Calculated properties

Calculations on a neutral native nickel interstitial in Ga₈Ni₆Mg (space group R3̄, #148) (30-atom simulation cell, with respect to the elemental phases) with SOGGA (remark: doubtful: it includes the strain energy of another functional's geometry) yield a ΔEf of -0.53 eV. Calculations on a neutral vacancy on the chromium sublattice in AlPt₂Cr (space group P4/mmm, #123) (32-atom simulation cell, with respect to the elemental phases) with r²SCAN+rVV10 yield a ΔEf of 1.10 eV. Calculations on a neutral vacancy on the nitrogen sublattice in InHf₄MgN₂ (space group P6̄m2, #187) (32-atom simulation cell, with respect to the elemental phases) with DFT (LDA) (remark: doubtful: it includes the strain energy of another functional's geometry) yield a ΔEf of 5.46 eV. Calculations on a neutral silicon-on-germanium antisite defect (site 1 of 2) in GeSi₅ (space group R3, #146) (48-site supercell, μ_Si at the Si-rich limit) with DFT-r2SCAN yield a ΔEf of 0.08 eV. Calculations on a neutral Si-on-Ge antisite (next to 2 Si and 2 Sn) in SnGe2Si7 (space group Imm2) (50-atom cell, from the pure elements) with DFT-PBEsol yield a ΔEf of 0.05 eV. With DFT-HSE06, we obtain for a neutral vacancy on the sulfur sublattice (site 2 of 4) in MnCu₄Si₂S₇ (space group P1, #1) (28-atom simulation cell, with respect to the elemental phases) a ΔEf of 2.89 eV. With DFT-HSE06, we obtain for a neutral copper-on-zinc antisite defect in ZnCu₂Au (space group P4/mmm, #123) (32-atom simulation cell, with respect to the elemental phases) (remark: doubtful: it includes the strain energy of another functional's geometry) a ΔEf of 0.27 eV. Calculations on a neutral vacancy on the fluorine sublattice (5-fold site) in TlFr₄F₅ (space group I4, #79) (40-atom simulation cell, with respect to the elemental phases) with DFT (LDA) (remark: doubtful: it includes the strain energy of another functional's geometry) yield a ΔEf of 5.27 eV. Calculations on a neutral vacancy on the rhodium sublattice (site 2 of 3) in Rh₄MnLa₂Ge₃ (space group P4̄m2, #115) (30-atom simulation cell, with respect to the elemental phases) with DFT-r2SCAN (remark: not the ground state) yield a ΔEf of 2.12 eV. Calculations on a neutral Po-on-Zn antisite in ZnPo (space group F-43m) (32-atom cell, Po-rich) with r²SCAN+D3(BJ)-ATM yield a ΔEf of 2.57 eV. Calculations on a neutral native boron interstitial in V₅B₂Ge (space group I4/mcm, #140) (32-atom simulation cell, with respect to the elemental phases) with r²SCAN+rVV10 (remark: doubtful: it includes the strain energy of another functional's geometry) yield a ΔEf of 1.33 eV. With DFT-r2SCAN, we obtain for neutral boron at an interstitial site in Al₃Ta₅ (space group Fmmm, #69) (32-site supercell, μ_Al at the Al-rich limit) a ΔEf of 0.24 eV. With DFT-r2SCAN, we obtain for a neutral vacancy on the fluorine sublattice in ZrAgCsF₆ (space group P312, #149) (54-atom simulation cell, with respect to the elemental phases) a ΔEf of 5.48 eV. With r²SCAN-L, we obtain for a neutral Ti-on-Sn antisite in Ti2NbSn (space group Fm-3m) (32-atom cell, from the pure elements) (remark: doubtful: it includes the strain energy of another functional's geometry) a ΔEf of 1.28 eV. With DFT-r2SCAN, we obtain for a neutral vacancy on the iridium sublattice in WIrO₅ (space group Amm2, #38) (28-atom simulation cell, with respect to the elemental phases) a ΔEf of 2.04 eV. Calculations on a neutral Se vacancy in Li2HgSiSe4 (space group I-42m) (32-atom cell, from the pure elements) with DFT-r2SCAN yield a ΔEf of 2.65 eV. With DFT-r2SCAN, we obtain for a neutral Zn-on-Cd antisite in CdZn2S2Te (space group P3m1) (24-atom cell, from the pure elements) a ΔEf of -0.24 eV. With r²SCAN+SOC, we obtain for a neutral molybdenum-on-vanadium antisite defect (next to 4 Mo, 4 Pd and 6 V) in PdMo₂V₃ (space group P4/mmm, #123) (24-atom simulation cell, with respect to the elemental phases) a ΔEf of 0.57 eV. Calculations on a neutral vacancy on the tin sublattice in SnInRu₂ (space group P4/mmm, #123) (32-atom simulation cell, with respect to the elemental phases) with DFT (LDA) (remark: doubtful: it includes the strain energy of another functional's geometry) yield a ΔEf of 3.67 eV. With PBEsol+D3, we obtain for a neutral vacancy on the sulfur sublattice (site 1 of 4) in ordered In₀.₂₅Ga₀.₇₅S (space group R3m, #160) (32-atom simulation cell, with respect to the elemental phases) (remark: doubtful: it includes the strain energy of another functional's geometry) a ΔEf of 3.48 eV. Calculations on a neutral Mg vacancy (next to 9 Mg and 3 Ni) in Mg5Ni (space group P-62m) (36-atom cell, Ni-rich) with MACE-MPA-0 (machine-learned potential) yield a ΔEf of 0.82 eV. With DFT-PBEsol, we obtain for a neutral N vacancy (site 2 of 2) in Zr5C2N3 (space group I4/mmm) (50-atom cell, from the pure elements) (remark: doubtful) a ΔEf of 3.31 eV. With DFT-r2SCAN, we obtain for a neutral vanadium-on-chromium antisite defect (14-fold site) in Cr₃V₂ (space group I4/mmm, #139) (25-site supercell, μ_V at the V-rich limit) a ΔEf of -0.05 eV. Calculations on a neutral Ge vacancy (site 2 of 2) in Co2GeSi (space group R3) (32-atom cell, from the pure elements) with DFT (LDA) (remark: doubtful: it includes the strain energy of another functional's geometry) yield a ΔEf of 2.03 eV. With mBEEF, we obtain for a neutral vacancy on the nitrogen sublattice (next to 1 Sc and 5 Y) in GaSc₂Y₃N₆ (space group Cm, #8) (36-atom simulation cell, with respect to the elemental phases) (remark: doubtful: it includes the strain energy of another functional's geometry) a ΔEf of 4.16 eV. With DFT-r2SCAN, we obtain for a neutral native calcium interstitial in Y₂La₉Ca (space group P4/mmm, #123) (24-atom simulation cell, with respect to the elemental phases) a ΔEf of 0.77 eV. Calculations on a neutral vacancy on the tantalum sublattice in Rh₉MoTa₂ (space group P4/mmm, #123) (48-atom simulation cell, with respect to the elemental phases) with DFT-r2SCAN yield a ΔEf of 4.02 eV. Calculations on neutral carbon at an interstitial site in Zr₈NO₃ (space group C2/m, #12) (36-atom simulation cell, with respect to the elemental phases) with DFT-PBEsol yield a ΔEf of -1.35 eV. With MACE-MPA-0 (machine-learned potential), we obtain for a neutral arsenic-on-gallium antisite defect (site 3 of 5) in AlGa₅P₅As (space group P3m1, #156) (48-atom simulation cell, with respect to the elemental phases) a ΔEf of 1.76 eV. With DFT-HSE06, we obtain for a neutral molybdenum-on-vanadium antisite defect (next to 4 Mo and 4 V) in Mo₄V₅ (space group I4/mmm, #139) (27-site supercell, μ_Mo at the Mo-rich limit) (remark: doubtful: it includes the strain energy of another functional's geometry) a ΔEf of -0.48 eV. Calculations on a neutral Ti-on-Ca antisite in CaTiIr2Ge (space group I-4m2) (25-atom cell, from the pure elements) with DFT-HSE06 (remark: doubtful: it includes the strain energy of another functional's geometry) yield a ΔEf of 0.94 eV. Calculations on a neutral zirconium-on-silicon antisite defect (site 4 of 4) in NbZr₃Si₄C₈ (space group Pm, #6) (32-atom simulation cell, with respect to the elemental phases) with DFT-r2SCAN yield a ΔEf of -0.07 eV.